Calculated properties

PET-MAD-S 1.6 (machine-learned potential) gives Ta10Ge7 in P-31m (remark: without LO-TO splitting) a maximum zone-center phonon frequency (no LO-TO splitting) of 298 cm⁻¹.
GGA-PBEsol predicts that PtAuGa<sub>2</sub> in Pmc2<sub>1</sub> (remark: without LO-TO splitting) has a maximum zone-center phonon frequency (no LO-TO splitting) of 224 cm⁻¹.
PET-OMat-S (machine-learned potential) predicts that BaPd2SnSb in P21/m (remark: without LO-TO splitting) has a maximum zone-center phonon frequency (no LO-TO splitting) of 157 cm⁻¹.
PET-OMat-S (machine-learned potential) predicts that Sc<sub>2</sub>ZrNiAu<sub>2</sub>Al<sub>3</sub> in Amm2 (remark: without LO-TO splitting) has a maximum zone-center phonon frequency (no LO-TO splitting) of 287 cm⁻¹.
GGA-PBEsol predicts that Y<sub>2</sub>Pt<sub>6</sub>P in R-3m (remark: without LO-TO splitting) has a maximum zone-center phonon frequency (no LO-TO splitting) of 420 cm⁻¹.
GGA-PBEsol gives TaCrN in P31m (remark: without LO-TO splitting) a maximum zone-center phonon frequency (no LO-TO splitting) of 672 cm⁻¹.
GGA-PBEsol predicts that In<sub>3</sub>BAs<sub>2</sub>Sb<sub>2</sub> in Cm (remark: without LO-TO splitting) has a maximum zone-center phonon frequency (no LO-TO splitting) of 576 cm⁻¹.
PET-OMAD-S (machine-learned potential) gives Rb<sub>3</sub>HCl<sub>2</sub> in P-3m1 (remark: without LO-TO splitting) a maximum zone-center phonon frequency (no LO-TO splitting) of 596 cm⁻¹.
MACE-MPA-0 (machine-learned potential) predicts that Ag<sub>2</sub>In<sub>2</sub>Sn in P4/mbm (remark: without LO-TO splitting) has a maximum zone-center phonon frequency (no LO-TO splitting) of 138 cm⁻¹.
PET-MAD-S 1.6 (machine-learned potential) gives IrRhGe<sub>4</sub> in I4<sub>1</sub>/amd (remark: without LO-TO splitting) a maximum zone-center phonon frequency (no LO-TO splitting) of 214 cm⁻¹.
PET-OMAD-S (machine-learned potential) predicts that Pd<sub>2</sub>AgCuIn in R3m (remark: without LO-TO splitting) has a maximum zone-center phonon frequency (no LO-TO splitting) of 212 cm⁻¹.
PET-OMAD-S (machine-learned potential) predicts that Al<sub>2</sub>PAs in P-6m2 (remark: without LO-TO splitting) has a maximum zone-center phonon frequency (no LO-TO splitting) of 382 cm⁻¹.
MACE-MPA-0 (machine-learned potential) predicts that Cu<sub>2</sub>AlTeSe<sub>2</sub> in Cmc2<sub>1</sub> (remark: without LO-TO splitting) has a maximum zone-center phonon frequency (no LO-TO splitting) of 325 cm⁻¹.
PET-OMAD-S (machine-learned potential) predicts that CaRu<sub>4</sub>Sn<sub>6</sub> in I-42m (remark: without LO-TO splitting) has a maximum zone-center phonon frequency (no LO-TO splitting) of 272 cm⁻¹.
MACE-MPA-0 (machine-learned potential) gives HfTi<sub>2</sub>SiO<sub>8</sub> in Cmm2 (remark: without LO-TO splitting) a maximum zone-center phonon frequency (no LO-TO splitting) of 805 cm⁻¹.
GGA-PBEsol gives SrNiAl<sub>2</sub> in R-3m (remark: without LO-TO splitting) a maximum zone-center phonon frequency (no LO-TO splitting) of 366 cm⁻¹.